Calculated properties

| formula | symmetry | case | functional | bulk modulus [GPa] | experimental value |
|---|---|---|---|---|---|
| As2PaZr | R-3m | no spin | r2SCAN | 123 | - |
| La2NiPd | Amm2 | no spin | r2SCAN | 65 | - |
| Ba2Be3O5 | P-3c1 | - | r2SCAN | 102 | - |
| alpha-uranium | - | - | r2SCAN | 161 | bulk modulus 111.4 GPa (orthorhombic, single crystal, 298 K, Reuss value from single-crystal elastic constants) |
| GeIrLa | I4_1md | - | r2SCAN | 115 | - |
| F3MoNa3O3 | R3 | - | r2SCAN | 51 | - |
| Al2Ir3Sc | P-3m1 | - | r2SCAN | 223 | - |
| Na3BO3 | P63/m | - | PBE | 46 | - |